LDA on r2SCAN+rVV10 geometries predicts that a vacuum-separated HfO2 (-111) slab containing 6 cation layers and constructed from the monoclinic structure (space group P21/c) (2×1 cell, bare, doped with 2 Al for Hf and 1 O vacancy per 87 Å² cell, dopants in the middle layers) (remark: not checked against measurements) has a solution energy (taking up corundum and giving off monoclinic HfO2) of 1.737 eV per Al and a magnitude of the change on doping in the vacuum-level step of 0.02 eV.